According to optB88-vdW, trigonal Cs2MgTiBr6 in P-3m1, no. 164 (remark: doubtful: it includes the strain energy of another functional's geometry) has a mixing energy relative to CsTiBr3 and CsMgBr3 in the P63/mmc structure of 22.48 meV atom⁻¹.